| formula | symmetry | system | method | remark | result |
|---|---|---|---|---|---|
| sodium monoxide (Na2O) | P42/mnm | - | HSE06 | - | calculated Eg 2.41 eV |
| PdRb2F3Br | Amm2 | (110) surface plane, 5.4 Å thick | HISS | doubtful: the cells may differ in a second way, such as a distortion that only some of them made, so their differences needn't come from the stated change | calculated direct gap Eg,dir 4.159 eV |